{"formula": "K2H2S", "sg": "C2/c", "xc": "SCAN+rVV10", "electron effective mass [m₀]": 0.73}
{"formula": "SrK2SiS3Se", "sg": "P1", "xc": "DFT-PBEsol", "electron effective mass [m₀]": 0.32}
{"formula": "MgBiS2Br", "sg": "C2/m", "xc": "DFT (LDA)", "electron effective mass [m₀]": 0.37}
{"formula": "ScAgSSe", "sg": "Cm", "xc": "DFT (LDA)", "electron effective mass [m₀]": 0.47}
{"formula": "Sr2AuO2Cl", "sg": "R-3m", "xc": "DFT-PBEsol", "electron effective mass [m₀]": 0.61}
{"formula": "Ca3AlGa2Si2NbO14", "sg": "C2", "xc": "MGGAC", "remark": "doubtful", "electron effective mass [m₀]": 2.06}
{"formula": "Mg2SeTe", "sg": "R-3m", "xc": "MVS", "electron effective mass [m₀]": 0.28}
{"formula": "Fr4Na4TeSe3", "sg": "I4mm", "xc": "TASK", "electron effective mass [m₀]": 0.28}